Task: estimate the DFT (r2SCAN) result for orthorhombic CaTi2SnO6 [#38].
Answer: phonon thermal conductivity κph in the direction where it is highest, from the Boltzmann equation with r2SCAN at 300 K 6.79 W/(m·K)

Q: What does DFT (r2SCAN) give for monoclinic ScGa3N4 [#8]?
A: The phonon thermal conductivity κph in the direction where it is highest, from the Boltzmann equation with r2SCAN at 300 K is 81.44 W/(m·K).

Q: What does DFT (r2SCAN) give for trigonal MgZn2N2 [#164]?
A: The phonon thermal conductivity κph in the direction where it is highest, from the Boltzmann equation with r2SCAN at 300 K is 3.77 W/(m·K).

Task: estimate the DFT (r2SCAN) result for La2SiP [C2/m] (temperature: 300) (remark: without scattering by electrons; metallic, and in good metals electrons carry most of the heat; the lattice part leaves out scattering by electrons, so may be too high).
Answer: phonon thermal conductivity κph in the direction where it is highest, from the Boltzmann equation with r2SCAN at 300 K 7.98 W/(m·K), lattice contribution to the thermal conductivity at 300 K (directional average, single isotope per element, r2SCAN + BTE) 6.17 W/(m·K), κ_lat along the a axis at 300 K from the phonon Boltzmann equation in r2SCAN 4.70 W/(m·K), b-axis lattice thermal conductivity at 300 K from the Boltzmann transport equation with r2SCAN 7.98 W/(m·K) and c-axis phonon thermal conductivity κph at T = 300 K (Boltzmann transport equation, r²SCAN meta-GGA) 5.86 W/(m·K)

Q: What does DFT (r2SCAN) give for trigonal InSnO3 [#162]?
A: The phonon thermal conductivity κph in the direction where it is highest, from the Boltzmann equation with r2SCAN at 300 K is 24.79 W/(m·K).

Task: estimate the r²SCAN+rVV10 result for Cu2ZnSiTeSe3 [P1] (temperature: 300).
Answer: phonon thermal conductivity κph in the direction where it is highest, from the Boltzmann equation with r2SCAN at 300 K 5.24 W/(m·K), lattice contribution to the thermal conductivity at 300 K (directional average, single isotope per element, r2SCAN + BTE) 5.15 W/(m·K), proportion of heat-carrying phonon scattering due to four-phonon interactions in an r2SCAN BTE calculation at 300 K 12.6 %, phonon mean free path at 50% cumulative lattice thermal conductivity at 300 K (BTE, r2SCAN) 128.0 nm, κ_lat along the a axis at 300 K from the phonon Boltzmann equation in r2SCAN 5.09 W/(m·K) and b-axis lattice thermal conductivity at 300 K from the Boltzmann transport equation with r2SCAN 5.09 W/(m·K)

Task: estimate the DFT (r2SCAN) result for monoclinic Zn3SeS2 [#9].
Answer: phonon thermal conductivity κph in the direction where it is highest, from the Boltzmann equation with r2SCAN at 300 K 19.35 W/(m·K) and increase in κL from natural abundance to isotopically pure at 300 K in r2SCAN 5.3 %

Task: estimate the r²SCAN+rVV10 result for antiperovskite Sr3SbN [Pm-3m].
Answer: phonon thermal conductivity κph in the direction where it is highest, from the Boltzmann equation with r2SCAN at 300 K 2.78 W/(m·K)

Task: estimate the r²SCAN+rVV10 result for rhombohedral CdAlBiTe [#160].
Answer: phonon thermal conductivity κph in the direction where it is highest, from the Boltzmann equation with r2SCAN at 300 K 6.44 W/(m·K)

Q: What does DFT (r2SCAN) give for CdZn2Te3 [Imm2] (temperature: 300)?
A: The phonon thermal conductivity κph in the direction where it is highest, from the Boltzmann equation with r2SCAN at 300 K is 7.47 W/(m·K), the lattice contribution to the thermal conductivity at 300 K (directional average, single isotope per element, r2SCAN + BTE) is 7.12 W/(m·K), the proportion of heat-carrying phonon scattering due to four-phonon interactions in an r2SCAN BTE calculation at 300 K is 17.6 %, the phonon mean free path at 50% cumulative lattice thermal conductivity at 300 K (BTE, r2SCAN) is 158.0 nm, the κ_lat along the a axis at 300 K from the phonon Boltzmann equation in r2SCAN is 7.47 W/(m·K) and the b-axis lattice thermal conductivity at 300 K from the Boltzmann transport equation with r2SCAN is 6.60 W/(m·K).

Q: What does DFT (r2SCAN) give for monoclinic aluminum niobate [#12]?
A: The phonon thermal conductivity κph in the direction where it is highest, from the Boltzmann equation with r2SCAN at 300 K is 21.16 W/(m·K) and the increase in κL from natural abundance to isotopically pure at 300 K in r2SCAN is 0.06 %.

Q: What does r²SCAN+rVV10 give for orthorhombic BiSc3S6 [#43] (temperature: 300)?
A: The phonon thermal conductivity κph in the direction where it is highest, from the Boltzmann equation with r2SCAN at 300 K is 2.48 W/(m·K), the lattice contribution to the thermal conductivity at 300 K (directional average, single isotope per element, r2SCAN + BTE) is 2.33 W/(m·K), the proportion of heat-carrying phonon scattering due to four-phonon interactions in an r2SCAN BTE calculation at 300 K is 4.7 %, the phonon mean free path at 50% cumulative lattice thermal conductivity at 300 K (BTE, r2SCAN) is 77.6 nm, the κ_lat along the a axis at 300 K from the phonon Boltzmann equation in r2SCAN is 2.48 W/(m·K) and the b-axis lattice thermal conductivity at 300 K from the Boltzmann transport equation with r2SCAN is 2.42 W/(m·K).

Q: What does DFT (r2SCAN) give for trigonal Lu2O2(CN2) [#164] (temperature: 300)?
A: The phonon thermal conductivity κph in the direction where it is highest, from the Boltzmann equation with r2SCAN at 300 K is 8.06 W/(m·K), the lattice contribution to the thermal conductivity at 300 K (directional average, single isotope per element, r2SCAN + BTE) is 7.09 W/(m·K), the proportion of heat-carrying phonon scattering due to four-phonon interactions in an r2SCAN BTE calculation at 300 K is 13.5 %, the phonon mean free path at 50% cumulative lattice thermal conductivity at 300 K (BTE, r2SCAN) is 22.6 nm, the κ_lat along the a axis at 300 K from the phonon Boltzmann equation in r2SCAN is 8.06 W/(m·K) and the b-axis lattice thermal conductivity at 300 K from the Boltzmann transport equation with r2SCAN is 8.06 W/(m·K).

Task: estimate the DFT (r2SCAN) result for kesterite Ag2ZnSiS4 (temperature: 300).
Answer: phonon thermal conductivity κph in the direction where it is highest, from the Boltzmann equation with r2SCAN at 300 K 0.79 W/(m·K), lattice contribution to the thermal conductivity at 300 K (directional average, single isotope per element, r2SCAN + BTE) 0.73 W/(m·K), proportion of heat-carrying phonon scattering due to four-phonon interactions in an r2SCAN BTE calculation at 300 K 32.6 %, phonon mean free path at 50% cumulative lattice thermal conductivity at 300 K (BTE, r2SCAN) 9.3 nm, κ_lat along the a axis at 300 K from the phonon Boltzmann equation in r2SCAN 0.79 W/(m·K) and b-axis lattice thermal conductivity at 300 K from the Boltzmann transport equation with r2SCAN 0.79 W/(m·K)

Task: estimate the r²SCAN+rVV10 result for monoclinic AgCdGaTe3 [#9] (temperature: 300).
Answer: phonon thermal conductivity κph in the direction where it is highest, from the Boltzmann equation with r2SCAN at 300 K 1.72 W/(m·K), lattice contribution to the thermal conductivity at 300 K (directional average, single isotope per element, r2SCAN + BTE) 1.59 W/(m·K), proportion of heat-carrying phonon scattering due to four-phonon interactions in an r2SCAN BTE calculation at 300 K 25.0 %, phonon mean free path at 50% cumulative lattice thermal conductivity at 300 K (BTE, r2SCAN) 94.2 nm, κ_lat along the a axis at 300 K from the phonon Boltzmann equation in r2SCAN 1.55 W/(m·K) and b-axis lattice thermal conductivity at 300 K from the Boltzmann transport equation with r2SCAN 1.51 W/(m·K)

Task: estimate the DFT (r2SCAN) result for half-Heusler FeTiTe.
Answer: phonon thermal conductivity κph in the direction where it is highest, from the Boltzmann equation with r2SCAN at 300 K 24.17 W/(m·K)